First-principles data

crystal	symmetry	functional	remark	bulk modulus [GPa]
AgPdSr₂	No. 123	PET-OMAD-S (machine-learned potential)	-	39
CsRbAuP	Ama2	PET-MAD-S 1.6 (machine-learned potential)	-	20
Ti3PdAl2	Cmmm	SevenNet-0 (machine-learned potential)	-	141
Ag₄Mg₄Sr₃Ba	No. 38	PET-OMat-S (machine-learned potential)	-	27
Ca2MnFe3C4	C2	PET-OMat-S (machine-learned potential)	-	186
Sn₅In₄	No. 12	PET-MAD-S 1.6 (machine-learned potential)	doubtful: it relaxed to a cell whose proportions differ from the given one's by over 8%	45
K2TeIBr3	Fmm2	HSE06	-	9
Sc3AsSe2	C2/m	PET-MAD-S 1.6 (machine-learned potential)	-	82
Al₄Co₅Cr	No. 123	PBEsol	-	201
Ga₃In₅Te₂Se₆	No. 8	PET-OMAD-S+D3(BJ) (machine-learned potential)	-	34
PbAtI	No. 8	r2SCAN+rVV10	-	15
NiCoFe₃Mn	No. 99	MEAM (force field)	-	178